Computed values

adsorbed SiH2I on the Si-terminated tetragonal-phase MoSi2(112) slab with a preadsorbed C6H6 coverage of 1.8 nm⁻², 1.65 nm² cell | rev-vdW-DF2 | d(Si_ads–Mo_surf), shortest 2.50 angstrom | nearest-neighbor distance from adsorbate Si to surface Si 2.55 angstrom | d(I_ads–Si_surf), shortest 2.77 angstrom | d(Si–H) in the adsorbate 1.51 angstrom | d(Si–I) in the adsorbate 2.82 angstrom
Si2H6 on Br-precovered Mo(321) (6.3 Br/nm²), 1.11 nm² cell | rev-vdW-DF2 (remark: an adsorbed state may be short-lived; it may split as it lands) | d(Si_ads–Mo_surf), shortest 2.50 angstrom | d(H_ads–Mo_surf), shortest 1.81 angstrom | longest intra-adsorbate Si-H bond length 1.75 angstrom | adsorbate Si–Si bond length 2.44 angstrom